Simulation summary

At the rev-vdW-DF2 level, CH3C(C)O on the Si-terminated RhSi(011) surface (MnP type, axes b < a < c) with a precoverage of 15.2 Si per nm² (slab cell with a surface area of 1.58 nm²) (remark: the surface itself rearranges) shows a shortest bond from adsorbate C to surface Si of 1.85 Å, a shortest bond from adsorbate O to surface Si of 1.70 Å, a longest C-C bond length within the adsorbate of 1.49 Å, a C-H bond length within the adsorbate of 1.10 Å and a C-O bond length within the adsorbate of 1.38 Å.
At the rev-vdW-DF2 level, atomic C on Si-terminated TaSi2(10-12) with 15.7 Si per nm² preadsorbed (slab cell with a surface area of 1.53 nm²) (remark: the surface itself rearranges; the layer rearranges into a lower form than its reference; an adsorbed state may be short-lived; the layer has a lower arrangement that the search missed; the layer is metastable) shows a shortest bond from adsorbate C to surface Si of 1.82 Å.
According to rev-vdW-DF2, Cp adsorbed on Si-terminated NiSi2(111) precovered with 5.2 CH3 per nm² (slab cell with a surface area of 1.15 nm²) has a shortest bond from adsorbate C to surface Si of 1.98 Å and a longest C-C bond length within the adsorbate of 1.49 Å.
According to rev-vdW-DF2, cyclo[CCCHCHCHCH] adsorbed on Ru/Si-terminated CsCl-type RuSi(110) precovered with 12.3 Si per nm² (slab cell with a surface area of 0.97 nm²) has a shortest bond from adsorbate C to surface Si of 1.88 Å and a longest C-C bond length within the adsorbate of 1.41 Å.
At the rev-vdW-DF2 level, CH3 adsorbed on Si-terminated C54-TiSi2(111) precovered with 15.4 F per nm² (1.36 nm² cell) (remark: the surface itself rearranges; the layer rearranges into a higher form than its reference, and a lower one may exist; the layer has a lower arrangement that the search missed; may include a further rebuilding of the surface) shows a shortest bond from adsorbate C to surface Si of 1.85 Å and a C-H bond length within the adsorbate of 1.10 Å.
According to rev-vdW-DF2, CH2* on Si-terminated NbSi2(10-12) precovered by CH3* at 7.8 nm⁻² (slab cell with a surface area of 1.53 nm²) (remark: the surface itself rearranges; an adsorbed state may be short-lived; may include a further rebuilding of the surface) has a shortest bond from adsorbate C to surface Si of 1.88 Å, a shortest bond from adsorbate C to surface Nb of 2.75 Å, a shortest bond from adsorbate H to surface Nb of 2.12 Å and a longest C-H bond length within the adsorbate of 1.15 Å.
At the rev-vdW-DF2 level, CH3C(CH2)NCHCH* on NiSi(010) (Ni/Si termination, cell with b < a < c) shows a shortest bond from adsorbate C to surface Si of 1.88 Å, a shortest bond from adsorbate N to surface Si of 1.90 Å, a longest C-C bond length within the adsorbate of 1.50 Å and a longest C-N bond length within the adsorbate of 1.42 Å.